Calculations on the recoil ejection of H2O from the surface of SiO2 α-cristobalite (101) with 4.9 Q3 silanols per nm², subsequently modified by adding 0.6 HCl per nm² (outward-normal kick to the whole H2O, not covalently bound, O 0.34 Å below the topmost atom, 1.63 nm² surface cell at 0 K) with r2SCAN yield a mean d_O-H within the group before the kick of 0.96 Å, a O-H distance at its nearest contact with the surface (before the kick) of 1.71 Å, a net Bader charge on the group before the kick of 0.02 e and a q(O) of the kicked atom (Bader partitioning, before recoil) of -1.39 e.